Simulation summary

When a 2D slab of PdPtBr2Cl2 is calculated with r²SCAN+D3(BJ)-ATM+SOC (remark: doubtful: it includes the strain energy of another functional's geometry), the energy of mixing from PdPtCl4 and PdPtBr4 as such sheets is -2.299 meV/atom.